Computed values

Compound; Symmetry; Case; Functional; Remark; Result; measured
SrAl₂Te₄; I422; fixed BaAl₂Te₄ cell; GGA-PBEsol; -; calculated band gap 1.28 eV; -
quartz (SiO₂); P3₂21; -; PBE0; -; calculated band gap 8.27 eV; band gap 9.0 eV (quartz, approximate)
InGa₄AlN₆; Cm; -2% biaxial strain parallel to (010); HSE06@PBE; -; calculated smallest direct gap 2.996 eV; -
SnSi₃; Fmm2; -; GGA-PBE; doubtful: the gap is so narrow that the bands may be crossed or inverted; calculated smallest direct gap 0.303 eV; -
HfTi₂VO₈; P2; uniaxial [010] strain of +2%, laterally clamped; GGA-PBE; -; net magnetic moment 0.08 μB/atom; -
Sn₂STe; Pm; +0.75% biaxial strain parallel to (010); GGA-PBEsol; -; volume 29.3 Å³/atom; -
LiCaAlP₂; Pmmm; -2.25% biaxial strain parallel to (001); GGA-PBE; -; "lattice constant a 3.730 Å; lattice constant b 4.898 Å; lattice constant c 6.494 Å; density 1.903 g/cm³; mean distance to the nearest neighbour 2.559 Å; shortest distance from Al to its first shell of neighbours 2.443 Å"; -
Ga3AlAs4; P-4m2; -; PBEsol+D3; -; volume 22.8 Å³/atom; -
AlGaB₂N₄; Amm2; uniaxially strained by -2% along [001]; GGA-PBEsol; -; "hole mass (harmonic mean over directions) 0.621 m_e; energy relative to the unstrained cell 4.198 meV/atom; uniaxial stress, positive in tension -7.907 GPa"; -
RuAl₂B₆; R-3m; R-3m ordered phase, 58% dissimilar pairs; GGA-PBE; -; calculated band gap 0.00 eV; -
CdHgW2O8; P2; -; PBE0@PBE; -; calculated smallest direct gap 4.852 eV; -
hexagonal close-packed Os; -; -; GGA-PBE; -; "resistivity times mean free path, ρλ (in the basal plane) 6.487 10⁻¹⁶ Ω m²; resistivity times mean free path, ρλ (along c) 4.383 10⁻¹⁶ Ω m²"; -
Heusler CrFe₂Al; -; -; SCAN; -; "density of states within about 0.2 eV of the Fermi level 0.617 states/eV per atom; mean Fermi velocity 1.647 10⁵ m/s; spin polarisation near the Fermi level 99.94 %; largest spin moment on one atom 1.344 μB"; -
Ca₂SbTaO₆; I4/m; -; MACE-MPA-0 (machine-learned potential); -; volume 14.0 Å³/atom; -
Pt₆InAs; P4/mmm; -; PET-MAD-S 1.6 (machine-learned potential); -; volume 15.8 Å³/atom; -
CaZn₂; P6/mmm; -; rSCAN; -; "density of states within about 0.2 eV of the Fermi level 0.627 states/eV per atom; mean Fermi velocity 6.331 10⁵ m/s"; -
Al₃As₂Sb; Imm2; -2% biaxial strain parallel to (001); SevenNet-l3i5 (machine-learned potential); -; "energy relative to the unstrained cell 5.396 meV/atom; mean in-plane stress, positive in tension -1.662 GPa"; -
TiTa₂Nb₂N₅; R3m; pressure: 12 GPa; revPBE; -; calculated band gap 0.00 eV; -
Fe₂PtNi; P3m1; -; GGA-PBE; -; net magnetic moment 1.61 μB/atom; -
Sr₂TiCrO₆; P4/mmm; -0.75% biaxial strain parallel to (001); GGA-PBE; -; volume 11.7 Å³/atom; -
Mg₃ZnO₄; P4/mmm; -; r²SCAN+rVV10; doubtful: it includes the strain energy of another functional's geometry; energy relative to the C2/m structure 1.94 meV/atom; -
SrSi2; I4/mmm; -; optB88-vdW; -; "density of states within about 0.2 eV of the Fermi level 0.444 states/eV per atom; mean Fermi velocity 5.034 10⁵ m/s; elastic constant C11 48.39 GPa; elastic constant C12 19.70 GPa; elastic constant C13 -2.02 GPa; elastic constant C33 123.5 GPa"; -
SnGe₂SiO₈; Cmm2; +2% biaxial (001) strain at constant perpendicular cell length; vdW-DF-cx; -; calculated smallest direct gap 0.831 eV; -
rutile WO₂; P4₂/mnm; -; RPBE; doubtful; density of states within about 0.2 eV of the Fermi level 0.253 states/eV per atom; -